Computed values

[r²SCAN] Tm2Fe12P7 (space group P-6): electrons per atom (filled shells, Tm 5d) = 2.5, electrons per atom (filled shells, Fe 3d) = 6.8, band centre from the Fermi level (filled shells, Fe 3d) = -2.68 eV, electrons per atom (filled shells, P 3p) = 3.8, band centre from the Fermi level (filled shells, P 3p) = -5.40 eV